intermetallic Au$_2$PbGa$_2$ (space group P6$_3$/mmc, No. 194) by HSE06 hybrid DFT → bulk modulus 71 GPa
yttrium iron indium sulfide Y$_3$FeInS$_7$ (space group P6$_3$, No. 173) by PET-OMat-S (machine-learned potential) → bulk modulus 63 GPa
Ni4Ag3In3 (space group P2/m) by DFT (PBEsol) → bulk modulus 117 GPa
La2Mo2C3 (space group C2/m) by SevenNet-l3i5 (machine-learned potential) → bulk modulus 108 GPa
intermetallic Sn$_3$CuNi$_2$ (space group R-3c, No. 167), on the lattice of Sn3CuAg2 by DFT (PBEsol) → bulk modulus 32 GPa
Mg2Ta2O7 (space group C2/m) by DFT (PBEsol) → bulk modulus 109 GPa
intermetallic PtCu$_6$ (space group R-3, No. 148) by EAM (force field) → bulk modulus 145 GPa
Hg2Cd3Te5 (space group R3m) by Stillinger-Weber (force field) → bulk modulus 42 GPa